DFT results

At the DFT-r2SCAN level, α-Si3N4 (P31c) shows a misfit strain for the best symmetry-preserving match to GaN(0001) of 17.9 %, a minimum matching area on GaN(0001) within 2% lattice mismatch of 211 Å², an epitaxial strain on GaN(0001) (best simple symmetry-preserving lattice match) of 17.9 % and a strain ε at the optimal simple lattice match with GaN(0001) of 17.9 %.